DFT results

Task: estimate the HSE06 result for Sc5CSe4 [I4/m].
Answer: calculated bandgap 0.00 eV

Q: What does r²SCAN+rVV10 give for TlInAt2 [R-3m]?
A: The Bader volume averaged over Tl sites is 34.2 Å^3, the Bader volume averaged over In sites is 32.6 Å^3 and the Bader volume averaged over At sites is 53.0 Å^3.

Task: estimate the r²SCAN result for half-Heusler YPdBi [F-43m].
Answer: nearest-neighbour bond length d(Pd–Bi) 2.90 Å and nearest-neighbour bond length d(Y–Pd) 2.90 Å

Task: estimate the HSE06 result for Mg7Si8O22(O2) [C2/m].
Answer: calculated bandgap 5.68 eV

Q: What does HSE06 give for CsPd2F6 [Fd-3m]?
A: The calculated Eg (one spin channel) is 3.58 eV.

Q: What does r²SCAN give for Gd2OsIrP2O2 [P-4m2]?
A: The ratio of absorption cross-section to particle volume for a small sphere suspended in water at wavelengths of 400 to 700 nm is 12 μm²/μm³ and the ratio of absorption cross-section to particle volume for a small sphere suspended in water at wavelengths of 700 to 1350 nm is 2.1 μm²/μm³.

Task: estimate the r²SCAN result for Zr2FeZn3 [R-3m].
Answer: average net Bader charge per Zr atom 1.17 e, average net Bader charge per Fe atom -0.57 e and average net Bader charge per Zn atom -0.59 e

Q: What does r²SCAN give for AcAmN2 [R-3m]?
A: The ratio of absorption cross-section to particle volume for a small sphere suspended in water at wavelengths of 400 to 700 nm is 19 μm²/μm³ and the ratio of absorption cross-section to particle volume for a small sphere suspended in water at wavelengths of 700 to 1350 nm is 10 μm²/μm³.

Task: estimate the r²SCAN result for LaTiAsO2 [Cmcm].
Answer: solar energy absorption of an opaque layer 65 %, visible transmittance T_vis at a film thickness of 10 nm 49 %, energy width ΔE of the hyperbolic window 0.00 eV and interband ε2 averaged over 800–2500 nm 8.7

Task: estimate the r²SCAN+rVV10 result for Ba5InTe6 [C2/m].
Answer: Ba 5p orbital occupancy per atom 6.0, occupied Ba 5p band center relative to the valence band maximum -13.21 eV, In 5s orbital occupancy per atom 1.5, occupied In 5s band center relative to the valence band maximum -3.93 eV, In 5p orbital occupancy per atom 1.4 and Te 5s orbital occupancy per atom 1.8

Q: What does r²SCAN give for Mn2NbAl [Fm-3m]?
A: The volume magnetization μ0M is 1.01 T and the DOS spin polarization at EF is 2 %.

Task: estimate the r²SCAN result for MgPa8S17 [C2/m].
Answer: formation energy per atom -1.91 eV/atom